DFT results

Calculations on CoSi (No. 221) (lattice fixed to that of RuSi) with DFT-PBE yield a mean distance to the nearest neighbour of 2.543 Å and a mean distance from the Co site to its 8 nearest neighbours of 2.543 Å.
Calculations on stannite Cu2CdGeSe4 (I-42m) (-3.6% biaxial strain in the (001) plane, other dimensions held) with DFT-r2SCAN yield a mean distance to the nearest neighbour of 2.380 Å, a shortest distance from Ge to its first shell of neighbours of 2.361 Å and a longest distance from Ge to its first shell of neighbours of 2.361 Å.
Calculations on Mo2GaC MAX phase (No. 194) ((0001)-plane biaxial strain: +2.4%, cell clamped out of plane) with DFT-r2SCAN yield a mean distance to the nearest neighbour of 2.302 Å, a shortest distance from Mo to its first shell of neighbours of 2.136 Å and a longest distance from Mo to its first shell of neighbours of 2.136 Å.
Calculations on Cd2SSe (No. 115) (+2.4% shear, axes [100] and [001]) with DFT-PBEsol yield a mean distance to the nearest neighbour of 2.552 Å, a shortest distance from S to its first shell of neighbours of 2.532 Å and a longest distance from S to its first shell of neighbours of 2.534 Å.
Calculations on Cu2Cr2PAs (P4mm) (+3.6% shear strain between [110] and [001]) with DFT-PBEsol yield a mean distance to the nearest neighbour of 2.371 Å, a shortest distance from Cu to its first shell of neighbours of 2.402 Å and a longest distance from Cu to its first shell of neighbours of 2.986 Å.
With DFT-r2SCAN, we obtain for Nb2RuCu (P4/mmm) (-3% uniaxial strain along [001], other dimensions held) a mean distance to the nearest neighbour of 2.693 Å, a shortest distance from Cu to its first shell of neighbours of 2.691 Å and a longest distance from Cu to its first shell of neighbours of 3.007 Å.
With DFT-PBEsol, we obtain for ScInO3 (P63/mmc) (on the lattice of ScGaO3) a mean distance to the nearest neighbour of 1.998 Å and a mean distance from the In site to its 5 nearest neighbours of 1.960 Å.
With DFT-PBEsol, we obtain for GaAlAs2 (No. 156) ((0001)-plane biaxial strain: +4.5%, cell clamped out of plane) a mean distance to the nearest neighbour of 2.508 Å, a shortest distance from As to its first shell of neighbours of 2.504 Å and a longest distance from As to its first shell of neighbours of 2.550 Å.
With DFT-r2SCAN, we obtain for NbVO4 (No. 65) (under uniaxial strain of +2.25% in the [001] direction, other dimensions fixed) a mean distance to the nearest neighbour of 1.998 Å, a shortest distance from Nb to its first shell of neighbours of 1.974 Å and a longest distance from Nb to its first shell of neighbours of 2.019 Å.
With DFT-PBE, we obtain for GeZrO4 (No. 50) (lattice fixed to that of HfZrO4) a mean distance to the nearest neighbour of 1.917 Å and a mean distance from the Ge site to its 4 nearest neighbours of 1.857 Å.
Calculations on HgIn (R-3m) (-2.25% biaxial strain in the (0001) plane, other dimensions held) with DFT-PBE yield a mean distance to the nearest neighbour of 3.121 Å, a shortest distance from In to its first shell of neighbours of 3.121 Å and a longest distance from In to its first shell of neighbours of 3.121 Å.
Calculations on HfTa2C2Si (No. 156) (+4.5% shear, axes [0001] and [1-100]) with DFT-PBE yield a mean distance to the nearest neighbour of 2.278 Å, a shortest distance from Si to its first shell of neighbours of 2.627 Å and a longest distance from Si to its first shell of neighbours of 2.916 Å.
Calculations on a two-dimensional structure of SnBiSbS4 with DFT-PBEsol yield a mean distance to the nearest neighbour of 2.756 Å, a height between the outermost atoms of 9.896 Å, a lattice constant a of 3.957 Å and a mean distance from the S site to its first shell of neighbours of 2.822 Å.
Calculations on TiAu2 (I4/mmm) (+1.6% biaxial strain in the (001) plane, other dimensions held) with DFT-PBEsol yield a mean distance to the nearest neighbour of 2.807 Å, a shortest distance from Ti to its first shell of neighbours of 2.823 Å and a longest distance from Ti to its first shell of neighbours of 2.829 Å.
With DFT-PBE, we obtain for a two-dimensional structure of InGaSe2 (isotropic in-plane strain of -0.75%) a mean distance to the nearest neighbour of 2.584 Å, a height between the outermost atoms of 5.153 Å, a shortest distance from Ga to its first shell of neighbours of 2.532 Å and a longest distance from Ga to its first shell of neighbours of 2.643 Å.
Calculations on PbGeO2 (Cmc21) (on the lattice of SnGeO2) with rev-vdW-DF2 yield a mean distance to the nearest neighbour of 2.010 Å and a mean distance from the Pb site to its 4 nearest neighbours of 2.426 Å.